Simulation summary

Q: What does RPBE give for C transport along the Σ11 (113)/[1-10] symmetric tilt grain boundary in face-centred cubic Au (remark: the same calculation in r2SCAN missed its lab check)?
A: The segregation energy referenced to the solute's lowest-energy site in bulk Au (negative values favor segregation) is -0.43 eV.